We ran LDA (VWN) on EuLiTeF (No. 129) and found that its largest local spin magnetic moment μ$_{spin}$ is 6.797 μB.